Calculated properties

[DFT-r2SCAN] BaRu2Ge2B (P4/mmm): formation energy from the elements = -0.45 eV per atom
[r²SCAN+rVV10] SnP2O6 (Pbca): formation energy from the elements = -2.15 eV per atom
[DFT-r2SCAN] K2CdPb (Cmcm): formation energy from the elements = -0.28 eV per atom
[DFT-r2SCAN] Hf2V3W intermetallic (R-3m): formation energy from the elements = -0.04 eV per atom